First-principles data

According to transition-state theory on rev-vdW-DF2//r²SCAN+rVV10, the reaction Ru(EtCp)2 → Ru(EtCp)* + EtCp* (Ru(EtCp)2 = bis(ethylcyclopentadienyl)ruthenium) at a full inhibitor layer of butanethiol (bound by BuSH → C4H9S* + ½ H2; 5.9 per nm²), less one molecule per cell, on bare Mo(110) (1.54 nm² cell, gas at 10 Pa) (remark: not checked against measurements; from a constrained structure, not a true saddle; the inhibitors move aside, over an unknown barrier; the top may be a constrained point on the way into the layer; with estimated vibrations) has a common logarithm of the forward reaction rate coefficient (per second, from the adsorbed state) at 250 °C of -17.8.

According to r²SCAN+rVV10, the reaction HfCp(OMe)3 → Hf(C5H5)(OMe)2* + OMe* (HfCp(OMe)3 = (cyclopentadienyl)trimethoxohafnium) on clean copper (111) surface (slab cell with a surface area of 0.88 nm²) (remark: this method missed its lab check on barriers; crowded by its periodic images) has an activation energy E$_a$ referenced to the adsorbed state of 0.59 eV and an E$_{TS}$ relative to the separated reactants of -0.75 eV.

At the DFT-LDA level, polar o-HfO$_2$ with 12.5% of the cations replaced by Ce (zero stress, single Hf$_{28}$Ce$_4$O$_{64}$ SQS cell, homogeneous polarization switching with polar and spacer layers interchanged) (remark: the same calculation in r2SCAN+rVV10 missed its lab check; another path to the same state is lower; real films switch at far lower fields) shows an intrinsic coercive field from the maximum slope of the switching path, forward of 19.2 MV/cm and a backward-switching intrinsic E$_c$, from the steepest gradient of the energy–polarization path of 17.6 MV/cm.

At the optB88-vdW//rev-vdW-DF2 level, the reaction Mo(N(CH3)2)* + H* → Mo* + HN(CH3)2* on Si-terminated tetragonal MoSi2(112) (remark: the same calculation in rev-vdW-DF2 missed its lab check; the saddle is only one stage's, and another may be higher; DFT didn't follow the whole path) shows a reaction barrier referenced to the separately adsorbed reactants of 1.50 eV.

According to r²SCAN, an O atom (bonded to 1 In, 1 Ga and 1 Zn; 2.83 Å from the defect) at an O vacancy (charge +2; the missing O was bonded to 2 In, 1 Ga and 1 Zn; nearest metals Zn at 2.2 Å, In at 2.5 Å, In at 2.6 Å, Ga at 3.0 Å and Ga at 3.3 Å) in InGaZnO$_4$ (amorphous, low density, 5.53 g/cm³) (remark: not checked against measurements; a learned potential made the glass; includes a lasting rearrangement of the glass; without the cell's charged background, about 0.2 eV higher per unit of positive charge; with the core hole its sign may differ) has an O 1s binding energy shift without final-state effects, relative to the O average in the defect-free film of -0.20 eV and a ΔE$_B$(O 1s, initial state) with respect to the same site in the defect-free cell of -0.06 eV.

According to LAK ΔSCF on r²SCAN geometries, an added O atom (bonded to 2 Ti at 1.94 to 2.03 Å and 1 Hf at 1.99 Å; 1.7 Å into the monoclinic HfO2(010) from the electrode's outer plane) at interstitial O (1.7 Å into the monoclinic HfO2(010) from the electrode's outer plane) in a stack of m-HfO$_2$(010) with TiN(001) top and bottom electrodes and 3.7 additional O atoms per nm² (remark: atoms' shifts narrowly missed their lab check; one small model of the interface; includes a wider rearrangement of the stack; the shift's zero is unsure by a few tenths of an eV) has an O 1s XPS chemical shift relative to the average binding energy 3–5.5 Å from the metal electrode in defect-free monoclinic HfO$_2$(010) of -0.90 eV.

At the r²SCAN+rVV10 level, one CO2 molecule in glassy phosphosilicate network of composition Si$_{32}$P$_4$O$_{74}$ with 0.125 P atoms per Si (at one cell's limiting aperture, a ring window of 12 Si and 12 O atoms, centered 2.03 Å from the closest atom of the undeformed glass, nearest contact C–O 2.42 Å) (remark: not checked against measurements; the glass is a bond-switching model) shows a permeation barrier (highest point on the lowest-barrier path through the glass, relative to the free gas) of 0.51 eV, a bottleneck energy of the easiest diffusion path through the glass, relative to the most stable site of 1.00 eV and a zero-point energy (ZPE) correction to the energy barrier for permeation of 0.04 eV.

At the ωB97M(2)//PBE0-D3(BJ) level, the gas-phase reaction Sb(OH)2 → Sb(OH) + OH (remark: not checked against measurements) shows a bond strength as the dissociation enthalpy at T = 298 K of 337.4 kJ mol⁻¹.

According to rev-vdW-DF2//r²SCAN+rVV10, the removal of one surface atom as GaF3(g) on surface formed by adsorbing HF on bare GaN(10$\bar{1}$0) at an areal density of 4.1 nm⁻² (A = 0.99 nm² per surface cell) (remark: not checked against measurements; an upper bound) has a removal energy at the easiest site found, with any ligands taken from the surface of 6.32 eV.

According to B2GP-PLYP-D3(BJ)//ωB97X-D3(BJ), the gas-phase dissociative ionization e⁻ + GeH2(tBu) → GeH2 + tBu⁺ + 2 e⁻ (remark: not checked against measurements) has a thermochemical threshold E$_{th}$(0 K) of 8.58 eV.

According to r²SCAN on HSE06 geometries, a vacancy of N next to a vacancy of Si in β-Si3N4 (space group P63/m) (charge 0, spin 1/2, on the N site with 3 Si at a mean 1.73 Å, about Cs symmetry, nucleus: Si with 4 N at 1.62 to 1.78 Å, 3.39 Å from the atom with the most spin, mean of 2 alike) has a Voronoi spin population of the atom of 0.001 electrons.

According to r²SCAN + Boltzmann transport with a constant mean free path, BaPtIn$_2$ (space group Cmcm, orthorhombic) (r2SCAN-relaxed structure, a < c < b) (remark: this method missed its lab check; the mean Hall coefficient's sign depends on the scattering that is assumed; the bands' parts of the mean Hall coefficient nearly cancel, so unequal scattering could change even its sign) has a weak-field ordinary Hall coefficient at 295 K with the magnetic field along the a axis of -4.89 ×10⁻¹⁰ m³/C, an initial slope dρ_H/dB of the ordinary Hall resistivity for B ∥ b at 295 K (negative if electron-like) of 2.45 ×10⁻¹⁰ m³/C, a low-field ordinary Hall coeff. (295 K, B ∥ c, n-type negative) of 0.392 ×10⁻¹⁰ m³/C and a direction-averaged initial slope dρ_H/dB of the ordinary Hall resistivity at 295 K (negative if electron-like) of -0.683 ×10⁻¹⁰ m³/C.

According to CCSD(T)//ωB97X-D3(BJ), gaseous ScS (name: scandium monosulfide) (remark: not checked against measurements) has a vertical ionisation energy (VIE) of 6.58 eV, an adiabatic IP of 6.62 eV, a vertical EA of 1.67 eV, an AEA of 1.76 eV and a vertical electron detachment energy of the anion of 1.75 eV.

According to HSE, an interstitial B atom (B$_\text{i}$) in HfSiO$_4$ (space group I4$_1$/amd, tetragonal) (remark: a lower state may be missing; a charge may not be stable; the host's gap may be too narrow; this method missed its lab check) has a (−1/−2) thermodynamic transition level above the valence band edge of 5.87 eV, a (−1/−2) thermodynamic transition level below the conduction band edge of 1.35 eV, a (−2/−3) thermodynamic transition level above the valence band edge of 5.90 eV and a (−2/−3) thermodynamic transition level below the conduction band edge of 1.32 eV.

According to r²SCAN, heavily tin-doped Si$_3$Ge (P-4m2) with 12.5% germanium-site substitution (1.5×10²¹ cm⁻³) (non-SOC calculation, ordered alloy host at its undoped r2SCAN lattice constants, periodic neutral impurity array) (remark: not checked against measurements) has a change in VBM energy due to doping, with the host atom cores as reference of 0.054 eV, a remaining spectral weight at the top of the valence band of 97 %, a Sn-projected weight of the valence-band edge of 7.0 %, a shift of the conduction band minimum on doping, referenced to the host atomic cores of -0.016 eV, a fraction of spectral weight preserved at the conduction band edge of 98 % and an atom-projected weight of Sn at the conduction band edge E$_C$ of 6.0 %.

According to PBE0-D3(BJ)//ωB97X-D3(BJ), the gas-phase dissociative ionization e⁻ + Al(OEt)2 → Al(OEt) + OEt⁺ (rearranged) + 2 e⁻ (remark: not checked against measurements) has a thermochemical threshold E$_{th}$(0 K) of 9.01 eV.